| crystal | symmetry | system | theory | remark | substitution energy [eV] |
|---|---|---|---|---|---|
| NiCo2Ge2 | Pmma | In substituting for Ge (9-fold site), 1 in 12 | GGA-PBEsol | - | 1.05 |
| Cr3Si-type Nb₃Pt | - | Zn_{Pt} defect, 1 of 8 replaced | vdW-DF2 | doubtful: it includes the strain energy of another functional's geometry | 1.18 |
| kutnohorite CaMnC₂O₆ | - | La_{Ca} defect, 1 of 4 replaced | r²SCAN | - | 1.66 |
| ε-In₂S₃ | - | Y_{In} defect, 1 of 12 replaced | r2SCAN+D3(BJ)-ATM | - | -3.85 |
| Ti₂GaC MAX phase | P6₃/mmc, No. 194 | Sb_{Ga} defect, 1 of 8 replaced | HSE | - | -0.35 |
| orthorhombic ZnSiN₂ | Pna2₁, No. 33 | Ni_{Zn} defect, 1 of 8 replaced | MACE-MPA-0 (machine-learned potential) | - | 1.99 |
| Ag₂GaGeTe₄ | I4̄, No. 82 | Fe_{Ga} defect, 1 of 4 replaced | r2SCAN+rVV10 | doubtful: it includes the strain energy of another functional's geometry | 0.34 |
| In₄AlP₄As | Imm2, No. 44 | Cd_{In} defect (site 3 of 4), 1 of 12 replaced | SevenNet-l3i5 (machine-learned potential) | - | 0.33 |
| BaCuSi | P6̄m2, No. 187 | Pd_{Cu} defect, 1 of 12 replaced | optB88-vdW | doubtful: it includes the strain energy of another functional's geometry | -0.83 |
| Pd₃Bi | Pmma, No. 51 | Mg_{Bi} defect (site 2 of 2), 1 of 8 replaced | HSE | - | -0.81 |
| Au3CuIn2 | P4mm | Al substituting for In (next to 6 Au and 4 Cu), 1 in 8 | PET-OMAD-S (machine-learned potential) | - | -0.59 |
| CuInCrS₄ | Imma, No. 74 | Fe_{Cu} defect, 1 of 4 replaced | HSE | - | -1.76 |
| L12 MnPt₃ | Pm3̄m, No. 221 | Al_{Mn} defect, 1 of 8 replaced | SevenNet-l3i5 (machine-learned potential) | - | -1.04 |
| RbAlPH | P63mc | Si substituting for P, 1 in 18 | HSE | - | 2.57 |
| Ga3Al3P4As2 | P-4m2 | Sn substituting for Ga (next to 4 As), 1 in 12 | r²SCAN | - | 1.87 |
| SrVNiAs₂ | I4̄m2, No. 119 | Pt_{Ni} defect, 1 of 5 replaced | r²SCAN | - | -0.33 |
| Pb₅STe₄ | C2/m, No. 12 | Bi_{Pb} defect (next to 6 Te), 1 of 15 replaced | GGA-PBEsol | - | 0.83 |
| Sr3Al2Si2 | C2/m | Ge substituting for Al, 1 in 10 | HSE | - | -0.25 |
| ZnTiN₂ | Pna2₁, No. 33 | In_{Ti} defect, 1 of 8 replaced | r2SCAN+D3(BJ)-ATM | - | 5.73 |
| marcasite-type RuN₂ | - | Au_{Ru} defect, 1 of 8 replaced | HSE | - | 2.62 |
| PtSi2 | Pnnm | Ir substituting for Pt, 1 in 8 | vdW-DF-C09 | doubtful: it includes the strain energy of another functional's geometry | 0.04 |
| MgZnSe₂ | P3m1, No. 156 | Cl_{Se} defect (next to 1 Mg and 3 Zn), 1 of 18 replaced | PET-OMat-S+D3(BJ) (machine-learned potential) | - | 0.16 |
| Sr₂OsO₆ | P3̄, No. 147 | Sc_{Sr} defect, 1 of 6 replaced | HSE | doubtful: it includes the strain energy of another functional's geometry | -1.48 |
| ferroelectric LiTaO₃ | - | Nb_{Li} defect, 1 of 8 replaced | r²SCAN | - | 3.45 |
| SrMnF₆ | R3̄m, No. 166 | O_{F} defect, 1 of 24 replaced | r2SCAN+rVV10 | doubtful | 3.12 |
| Y₄Sc₃InN₈ | Imm2, No. 44 | Hf_{Y} defect (site 4 of 4), 1 of 8 replaced | GGA-PBEsol | doubtful | -0.76 |
| TaRu3Al2 | P4/mmm | Hf substituting for Ta, 1 in 4 | MACE-MPA-0 (machine-learned potential) | - | -0.28 |
| MnNi3S4 | P-43m | Sb substituting for Mn, 1 in 4 | LDA | doubtful: it includes the strain energy of another functional's geometry | 5.19 |
| tetragonal Cu₃AsS₄ | - | Sn_{Cu} defect (site 1 of 2), 1 of 12 replaced | r2SCAN+rVV10 | - | 1.03 |
| Ti₃Zn₃N | Fd3̄m, No. 227 | substitutional vanadium on the Ti site, 1 of 12 replaced | r²SCAN | - | 0.66 |
| HfRuCoAl | F4̄3m, No. 216 | Sn_{Al} defect, 1 of 8 replaced | HSE | - | 1.46 |
| Te₄O₉ | R3̄, No. 148 | Pd_{Te} defect (6-fold site), 1 of 8 replaced | rev-vdW-DF2 | - | 4.51 |